First-principles data

Within EAM (force field), Au4Ti (No. 87) (ε_[110] = -1.5%, uniaxial) is found to have an elastic strain energy of 0.664 meV/atom and a σ_uniaxial (tensile > 0) of -0.820 GPa.
Sc3Pt2Ga (Immm) (+1% biaxial strain in the (010) plane, other dimensions held) was studied in SevenNet-0 (machine-learned potential), where its elastic strain energy equals 2.644 meV/atom and its direction-averaged in-plane stress σip (positive for tension) equals 2.156 GPa.
Ga2InSe4 (No. 111) ((100)-plane biaxial strain: +1.2%) was studied in PET-OMat-S (machine-learned potential), where its elastic strain energy equals 0.364 meV/atom and its direction-averaged in-plane stress σip (positive for tension) equals 0.169 GPa.
Within MACE-MPA-0 (machine-learned potential), Co2FeB (No. 62) ((100)-plane biaxial strain: -0.5%) is found to have an elastic strain energy of 0.462 meV/atom and a direction-averaged in-plane stress σip (positive for tension) of -1.527 GPa.
Within MACE-MPA-0 (machine-learned potential), Fe2NpSi2 (No. 139) ((001)-plane biaxial strain: +1.5%) is found to have an elastic strain energy of 4.001 meV/atom and a direction-averaged in-plane stress σip (positive for tension) of 2.885 GPa.
Within GFN1-xTB (tight binding), SnSi4 (I-4m2) (-2% biaxial strain in the (001) plane) is found to have an elastic strain energy of 6.664 meV/atom and a direction-averaged in-plane stress σip (positive for tension) of -2.229 GPa.
AlYGeO5 (No. 55) ([100]–[001] shear strain: +2.25%) was studied in MACE-MPA-0 (machine-learned potential), where its elastic strain energy equals 1.758 meV/atom and its σ_shear equals 2.273 GPa.
Ge2N2O (No. 44) ((100) plane strained biaxially by +2%, remaining dimensions unchanged) was studied in MACE-MPA-0 (machine-learned potential), where its elastic strain energy equals 5.713 meV/atom and its direction-averaged in-plane stress σip (positive for tension) equals 3.063 GPa.
Within PET-OMat-S (machine-learned potential), pyrite-type IrO2 ((001)-plane biaxial strain: -1.5%) is found to have an elastic strain energy of 6.211 meV/atom and a direction-averaged in-plane stress σip (positive for tension) of -6.759 GPa.
W2CoAl3 (R-3m) (+3% biaxial strain in the (0001) plane) was studied in PET-OMAD-S (machine-learned potential), where its elastic strain energy equals 32.17 meV/atom and its direction-averaged in-plane stress σip (positive for tension) equals 13.36 GPa.
Within DFT (PBEsol), TlKCl4 (No. 88) ((100)-plane biaxial strain: +3%) is found to have an elastic strain energy of 2.221 meV/atom and a direction-averaged in-plane stress σip (positive for tension) of 0.434 GPa.
Within EAM (force field), Au2Pd (No. 12) (ε_[010] = -3.6%, uniaxial) is found to have an elastic strain energy of 3.502 meV/atom and a σ_uniaxial (tensile > 0) of -1.796 GPa.
Ag3AsO4 (No. 161) (ε_[11-20] = +1%, uniaxial) was studied in HSE06 hybrid DFT (remark: doubtful), where its elastic strain energy equals 0.143 meV/atom and its σ_uniaxial (tensile > 0) equals 0.488 GPa.
Ca2GeS4 (P21/m) (+2.4% uniaxial strain along [001]) was studied in r2SCAN meta-GGA, where its elastic strain energy equals 2.654 meV/atom and its σ_uniaxial (tensile > 0) equals 1.622 GPa.
Within MACE-MPA-0 (machine-learned potential), TiPdSi2 (P4/mmm) (+2% biaxial strain in the (001) plane, other dimensions held) is found to have an elastic strain energy of 10.85 meV/atom and a direction-averaged in-plane stress σip (positive for tension) of 5.700 GPa.
Within PET-OMat-S (machine-learned potential), PuPd2Si2 (I4/mmm) (+0.8% biaxial strain in the (110) plane) is found to have an elastic strain energy of 1.372 meV/atom and a direction-averaged in-plane stress σip (positive for tension) of 1.636 GPa.
Within PET-OMAD-S+D3(BJ) (machine-learned potential), Ga4CaO7 (No. 15) (ε_[010] = +1.5%, uniaxial) is found to have an elastic strain energy of 1.026 meV/atom and a σ_uniaxial (tensile > 0) of 1.679 GPa.
anti-rutile Ti2N ((100) plane strained biaxially by +2.4%, remaining dimensions unchanged) was studied in PET-OMAD-S (machine-learned potential), where its elastic strain energy equals 15.35 meV/atom and its direction-averaged in-plane stress σip (positive for tension) equals 10.23 GPa.
Cu2Ni5Ti (No. 139) ((001)-plane biaxial strain: -0.8%) was studied in GAM, where its elastic strain energy equals 0.922 meV/atom and its direction-averaged in-plane stress σip (positive for tension) equals -1.011 GPa.
RaSb2O6 (No. 162) ((0001)-plane biaxial strain: +3%) was studied in r2SCAN meta-GGA, where its elastic strain energy equals 22.93 meV/atom and its direction-averaged in-plane stress σip (positive for tension) equals 7.362 GPa.
Rh3Co (Pm-3m) (+1.5% uniaxial strain along [110]) was studied in r2SCAN meta-GGA (remark: doubtful), where its elastic strain energy equals 4.350 meV/atom and its σ_uniaxial (tensile > 0) equals 3.706 GPa.
Within PET-OMAD-S (machine-learned potential), Sn5SiGe6 (P3m1) (-3% biaxial strain in the (0001) plane) is found to have an elastic strain energy of 17.51 meV/atom and a direction-averaged in-plane stress σip (positive for tension) of -3.520 GPa.
Within MACE-MPA-0 (machine-learned potential), CuFeBr2I2 (P1) (+2% biaxial strain in the (001) plane, other dimensions held) is found to have an elastic strain energy of 0.974 meV/atom and a direction-averaged in-plane stress σip (positive for tension) of 0.204 GPa.
Within r2SCAN meta-GGA, SiGe5N8 (No. 6) ([001]–[010] shear strain: +3.6%) is found to have an elastic strain energy of 3.809 meV/atom and a σ_shear of 2.792 GPa.